First-principles data

crystal	space group	case	theory	remark	result
splitting of surface-bound SiH3Cl into adsorbed SiH2Cl and one hydrogen adatom on the silicon-terminated (110) face of Mo3Si precovered with 7.4 bromine atoms per square nanometer	-	1.35 nm² cell	rev-vdW-DF2	not checked against measurements	energy change of the surface reaction, each species adsorbed on its own 0.42 eV
ordered Hf0.5Zr0.5O2	Pc	defect pair of a Sc-on-Hf substitution and a Ta-on-Hf substitution, polar orthorhombic phase, Hf and Zr in alternate (001) planes, charge -1, spin 1/2, about C1 symmetry, nucleus: Sc with 7 O at 2.07 to 2.39 Å, part of the defect, 3.52 Å from the atom with the most spin	DFT-HSE06	not checked against measurements	scandium-45 quadrupole coupling constant (QCC) -12.6 MHz; asymmetry of the EFG tensor 0.79
amorphous In-Ga oxide (In:Ga = 1:5)	-	Ga atom (neighbours O at 1.90, 1.91 and 1.93 Å; H at 1.54 Å; nearest metal Ga at 2.86 Å; 1.54 Å from the defect) at interstitial H (charge -1; as H on metal; nearest metals Ga at 1.5 Å, Ga at 3.0 Å, Ga at 3.0 Å, Ga at 3.2 Å and Ga at 3.3 Å)	HSE06 ΔSCF on r2SCAN geometries	not checked against measurements; a learned potential made the glass; usually not the lowest form at this charge; without the cell's charged background, about 0.2 eV higher per unit of positive charge	EB(Ga 2p) − ⟨EB(Ga 2p, defect-free film)⟩ -0.21 eV
clean platinum (111) surface	-	ordered monolayer of the phosphonic acid C6H6F9O3P (R-PO(OH)2 → RPO3H* + ½ H2, R = 1H,1H,2H,2H-perfluorohexyl)	BEEF-vdW on rev-vdW-DF2 geometries	this kind of calculation missed its lab check	surface coverage that minimizes the energy per molecule (out of 2.5, 3 and 3.75) 3.75 molecules/nm²